DFT results

formula	space group	method	remark	C13 [GPa]	C33 [GPa]	C44 [GPa]	largest local spin magnetic moment μ_spin [Bohr magnetons]	Hill-averaged Poisson ratio	longitudinal wave velocity of the polycrystalline aggregate [km s⁻¹]
Au3V	P63/mmc, hexagonal	r²SCAN	not the ground state	107.6	214.3	32.84	2.688	0.406	3.369